At the r2SCAN on r2SCAN+rVV10 geometries level, the reaction B-N + NH3 → B-NH2 + H-N of one molecule with one B-N bond in sp²-bonded amorphous phase of BN (for one 1.48 Å B–N bond chosen for its low-energy transition state, attacked B coordinated by 3 N, leaving N by 3 B, B–N–B angles 102° and 143° to that bond) (remark: not checked against measurements; the glass is a bond-switching model) shows an insertion energy of the intact molecule from the gas phase to a site beside the bond in the empty glass of -1.06 eV.